{"formula": "WSe2", "sg": "P63/mmc", "case": "on the lattice of WS2", "xc": "HSE06@PBE", "calculated electronic band gap [eV]": 1.06, "experiment": "unstrained WSe2 (2H, P63/mmc): band gap 1.2 eV (bulk, indirect)"}
{"formula": "In4TeSe2S", "sg": "Fmm2", "case": "ε_biax = -2% in the (001) plane", "xc": "DFT (r2SCAN)", "longest In–neighbour distance in the first coordination sphere [Å]": 3.595, "ε_⊥ (normal to the (001) plane) [%]": 1.757}
{"formula": "ReNa2Cl6", "sg": "R-3", "case": "same cell size and shape as ReAg2Cl6", "xc": "rVV10", "remark": "without LO-TO splitting", "highest optical phonon frequency at Γ [cm-1]": 338}
{"formula": "TaW3Si8", "sg": "I4/mmm", "case": "uniaxially strained by +3% along [001]", "xc": "MACE-MPA-0 (machine-learned potential)", "atomic volume [Å³/atom]": 13.9}
{"formula": "In2GeHfO7", "sg": "Cm", "xc": "DFT-PBE", "mean distance between the hafnium site and the 4 closest atoms [Å]": 1.982}
{"formula": "HfSi5N8", "sg": "R-3m", "xc": "MACE-MPA-0 (machine-learned potential)", "remark": "without LO-TO splitting", "highest optical phonon frequency at Γ [cm-1]": 930}
{"formula": "PbSiGe2", "sg": "Pmm2", "case": "uniaxially strained by +1.6% along [100]", "xc": "DFT-PBEsol", "density of electronic states g(E) within roughly 0.2 eV on either side of the Fermi level [states/eV per atom]": 0.077, "strain energy [meV/atom]": 1.662, "longitudinal stress in uniaxial tension (+) or compression (−) [GPa]": 1.282}
{"formula": "La2ScAlO6", "sg": "R-3", "xc": "DFT (LDA)", "remark": "doubtful: it includes the strain energy of another functional's geometry", "formation energy per atom [eV atom⁻¹]": -3.80}